{"formula": "orthorhombic Ga2Y2La", "sg": "Fmmm", "xc": "PET-MAD-S 1.6 (machine-learned potential)", "V/N [Å3/atom]": 27.4}
{"formula": "Rb2TeBr4I2", "sg": "I4/m", "xc": "GGA-PBEsol", "K0 [GPa]": 11}
{"formula": "monoclinic Cu4Pd", "sg": "C2/m", "case": "(010)-oriented surface, 7.3 Å thick layer", "xc": "r²SCAN", "mean NN distance [angstrom]": 2.510, "film thickness (nucleus to nucleus) [angstrom]": 5.581, "closest atom–atom distance [angstrom]": 2.495}
{"formula": "cubic SnSrF6", "sg": "Fm-3m", "xc": "SevenNet-l3i5 (machine-learned potential)", "formation energy per atom [eV per atom]": -3.11}